DFT results

With DFT-r2SCAN, we obtain for the Sc-Pd-Al compound Sc₃Pd₃Al₂ [#193] a mean Bader basin volume (Sc) of 12.9 Å³, a mean Bader basin volume (Pd) of 27.1 Å³ and a mean Bader basin volume (Al) of 10.4 Å³.

Calculations on the Nb-Mn compound Nb₈Mn [#139] with DFT-r2SCAN yield a bulk modulus of 151 GPa.

Calculations on CrHCl4 [C2/c] with r²SCAN+U+rVV10 yield an energy above hull of 60 meV/atom and a density of 2.33 g/cm³.

With DFT-r2SCAN, we obtain for strontium chromium nitride (Sr₈Cr₃N₈) [#12] a shear modulus of 34.9 GPa, a Young's modulus of 88.3 GPa, a Poisson ratio of 0.27, a density of 4.39 g/cm³, a hydrostatic bulk modulus of 61.6 GPa and a universal anisotropy index of 0.15.

With r²SCAN+rVV10, we obtain for strontium zinc phosphide (Sr₂ZnP) [#38] a bulk modulus of 43 GPa.

Calculations on the Y-Ru-Rh compound Y₅Ru₄Rh [#123] with DFT-r2SCAN (remark: metallic, and in good metals electrons carry most of the heat) yield a bulk over shear modulus of 2.38, a longitudinal sound speed of 4.79 km/s, a transverse sound speed of 2.48 km/s, a mean sound speed of 2.78 km/s, a Debye temperature of 307 K and a minimum lattice thermal conductivity of 0.75 W/(m K).

Calculations on La4Pd12Ag [Im-3m] with DFT-r2SCAN yield a states at the Fermi level per eV per atom of its element (La 5d) of 0.27, a states at the Fermi level per eV per atom of its element (La 4f) of 0.026, a states at the Fermi level per eV per atom of its element (Pd 4d) of 0.072 and a states at the Fermi level per eV per atom of its element (Ag 4d) of 0.088.

Calculations on potassium sodium zirconium chloride (KNaZrCl₆) [#163] with r²SCAN+rVV10 yield a mean Bader basin volume (K) of 21.6 Å³, a mean Bader basin volume (Na) of 9.1 Å³, a mean Bader basin volume (Zr) of 11.6 Å³ and a mean Bader basin volume (Cl) of 35.4 Å³.